1. tetragonal Al3Zr (zirconium trialuminide) [I4/mmm], V_Al defect, D0_23 structure: DFT-PBEsol (remark: the same calculation in r2SCAN missed its lab check on diffusion in compounds) effective defect formation energy in the stoichiometric compound at 300 °C 1.62 eV
2. alpha-quartz silicon dioxide [P3_221], nearest-neighbor Ga_Si–N_O pair, charge +1, spin 1/2, about C1 symmetry, nucleus: O with 1 Si at 1.60 Å and 1 Ga at 1.77 Å, 2.67 Å from the atom with the most spin: DFT-HSE06 ¹⁷O A-tensor eigenvalue of smallest magnitude -4.71 MHz, ¹⁷O HFC principal value A_ii (second largest in magnitude) -5.22 MHz, largest-magnitude principal value of the ¹⁷O hyperfine tensor -10.5 MHz, A_iso^core(¹⁷O) 1.15 MHz
3. orthorhombic LuSi (lutetium monosilicide) [Cmcm], Si excess of 0.2 at.%: PBEsol + transition-state theory with r2SCAN vibrations (remark: the same calculation in r2SCAN missed its lab check on diffusion in compounds; a lower path may exist) activation energy for net-transport (non-tracer) diffusion of Si along the c axis at 300 °C 2.62 eV, lg D of Si parallel to c at 100 °C, mass-transport diffusivity rather than tracer diffusivity, D in cm² s⁻¹ -39.4, lg D of Si parallel to c at 300 °C, mass-transport diffusivity rather than tracer diffusivity, D in cm² s⁻¹ -27.7, lg D of Si parallel to c at 400 °C, mass-transport diffusivity rather than tracer diffusivity, D in cm² s⁻¹ -24.1
4. paired La_Hf and V_O at the 180° DW on (010) in o-HfO2 (Pca2_1), tetragonal mode preserved across the wall, polar layers in registry, q = +1, defect pair at (0, 0, 0) and (0.25, -0.25, 0.25) in the nonpolar parent cell, 3-fold coordinated O site, one pair per 53 Å² of wall: r2SCAN+rVV10 (remark: the defect changes its form as the wall passes) d_min(La) at the lowest-energy domain-wall site 2.33 Å, Q_B(La), lowest-energy site at the wall 2.15 e
5. adsorbate-free Ni(111) surface, ordered monolayer of the thiol C2H6S (R-SH → RS* + ½ H2, R = ethyl), 5.5 × 10¹⁴ molecules/cm², 2 per cell: r2SCAN+rVV10 on rev-vdW-DF2 geometries (remark: not checked against measurements) SAM formation energy per molecule vs the unfunctionalized surface and gas-phase precursor (negative if exothermic) -1.90 eV, bare-surface work function Φ_0 5.02 eV
6. amorphous InGaZnO_x (In/Ga/Zn molar ratio 1/3/2), O atom (bonded to 1 Ga and 2 Zn at 1.78 to 1.96 Å), pristine, quenched model 3: r2SCAN with semicore states (remark: such values missed their lab check; a learned potential made the glass) ¹⁷O quadrupole coupling C_Q (eQV_zz/h) 5.59 MHz
7. CuAu-ordered Ga0.5Al0.5As [P-4m2], Ru_i defect, ordered phase of the alloy: DD-RSH-CAM (remark: a lower state may be missing; this method missed its lab check) highest stable defect charge state 2 e, lower end of the stable charge-state range 0.00 e
8. Ta(NH)Cl adsorbate on an ε-TaN(10-11) slab with N termination: RPBE//rev-vdW-DF2 (remark: the same calculation in rev-vdW-DF2 missed its lab check) formation energy relative to Ta(s), HCl(g), NH3(g) and H2(g) -2.67 eV
9. MoP [P-6m2], free-standing 0.49 nm thick (11-20) film, 3 atomic layers, 300 K, current along [1-100]: PBEsol on rescaled r2SCAN geometries (remark: not checked against measurements) G_ball/W 2.35 G₀/nm, ballistic conductance normalised to cross-sectional area 0.378 ×10¹⁵ S/m², ballistic conductance per unit area relative to bulk 0.610, fraction of bulk conductivity at the same constant scattering time 0.358
10. hydroxylated monoclinic ZrO2(-111), with 4.5 bridging OH per nm², surface Zr atom (bonded to 6 O, and to O of the adsorbate; 1.6 Å below the adsorbate-free surface's top heavy atom) beside the adsorbed product of the step O-Hf(C5H5)(NMe2)2* + H2O → O-Hf(C5H5)(NMe2)(OH)* + HNMe2 (earlier: HfCp(NMe2)3 binds at O-H and loses NMe2 as HNMe2), coverage 0.75 per nm²: r2SCAN ΔSCF on r2SCAN+rVV10 geometries (remark: its lab check passed, but had no case like this; the product may have lower forms; less sure for a transition metal in a compound) ΔE_B(Zr 3d5/2) relative to the substrate line 0.01 eV, initial-state contribution to the Zr 3d5/2 core-level shift relative to the substrate peak -0.07 eV, Zr 3d5/2 final-state shift vs. the substrate line 0.08 eV
11. surface-bound PO on PtSi (011) in the b < a < c axis setting, Si-terminated: rev-vdW-DF2 net adsorbate charge (Bader partitioning of the electron density) -0.91 e, adsorption-induced work function change at a coverage of one adsorbate per 1.58 nm² 0.07 eV, upper end of the adsorbate's harmonic vibrational spectrum 639 cm^-1
12. Co(0001) (clean surface), reaction Ta(NMe2)5 → C10H29N5Ta* + H* (by C-H scission; Ta(NMe2)5 = pentakis(dimethylamido)tantalum), 0.84 nm² surface unit cell: RPBE//r2SCAN+rVV10 (remark: not checked against measurements) E(adsorbed products) − E(separated reactants), with the surface annealed 1.37 eV